compound; symmetry; system; method; remark; result
Zn2Ti3O8; P4332; interstitial Zn; r2SCAN with HSE06 band edges; further charges may be stable; "unpaired electron count at charge +2 0.00; unpaired electron count at charge +1 1"
Ca5(BO3)3F; Cm; fluorine self-interstitial; r2SCAN with HSE06 band edges; further charges may be stable; "unpaired electron count at charge 0 1; unpaired electron count at charge -1 0.00"
Cd2SnSiAs4; I-4; As vacancy; r2SCAN+rVV10 with HSE06 band edges; -; "unpaired electron count at charge +1 0.00; unpaired electron count at charge 0 1; unpaired electron count at charge -1 0.00"
MgSeO3; Pnma; oxygen self-interstitial; r2SCAN with HSE06 band edges; -; "unpaired electron count at charge +2 0.00; unpaired electron count at charge 0 0.00; unpaired electron count at charge -1 1; unpaired electron count at charge -2 0.00"
Bi2In4S9; P-3c1; S on Bi's site; r2SCAN with HSE06 band edges; -; "unpaired electron count at charge +1 0.00; unpaired electron count at charge 0 1; unpaired electron count at charge -1 0.00; unpaired electron count at charge -3 0.00"
C-type Y2O3; -; aluminum at an interstitial site; r2SCAN with HSE06 band edges; further charges may be stable; "unpaired electron count at charge +3 0.00; unpaired electron count at charge +2 1"
Cu2MgTiS4; I-42m; nickel incorporated on the magnesium sublattice; r2SCAN with HSE06 band edges; -; "unpaired electron count at charge 0 2; unpaired electron count at charge -1 1"
ordered LiTa0.25Nb0.75O3; R3; nitrogen incorporated on the oxygen sublattice, Wyckoff position 9b at (0.01, 0.38, 0.97); r2SCAN with HSE06 band edges; -; "unpaired electron count at charge +3 0.00; unpaired electron count at charge +2 1; unpaired electron count at charge +1 0.00; unpaired electron count at charge -1 0.00"